Simulation summary

With revPBE, we obtain for Co2PtNiAl4 (#123) (remark: doubtful: it includes the strain energy of another functional's geometry) an E_form of -0.63 eV per atom. Calculations on BeCd2HgSe4 (Pmm2) with PET-OMat-S (machine-learned potential) yield an E_form of -0.51 eV per atom. Calculations on GaB2As3 (#156) with PBEsol yield an E_form of 0.07 eV per atom. Calculations on ZnPbPAs (#156) with PBE+D3(BJ) (remark: doubtful: it includes the strain energy of another functional's geometry) yield an E_form of 0.08 eV per atom.